First-principles data

* Pd₃Al (P6₃/mmc): DFT (PBEsol) (remark: without LO-TO splitting) ω_max(Γ) 259 cm-1
* Pb₂SeS (P4/mmm): DFT-LDA volume 26.2 Å³ per atom